## Sn4Si2TeSe2S5 (P1)
r2SCAN+rVV10 results
bulk modulus B<sub>0</sub>: 22 GPa

## Lu2Sc4SiS5 (Cmcm)
DFT-r2SCAN results
bulk modulus B<sub>0</sub>: 97 GPa

## Nd3 O14 Pb1 Sn3 Ta1 (C2/c, no. 15)
DFT-r2SCAN results
bulk modulus B<sub>0</sub>: 174 GPa

## Bi2 Pb1 S4 (R-3m, no. 166)
r2SCAN+rVV10 results
bulk modulus B<sub>0</sub>: 39 GPa
experimental value: Bi2 Pb1 S4 (galenobismutite, Pnma): bulk modulus = 43.9 GPa (single crystal, single-crystal X-ray diffraction)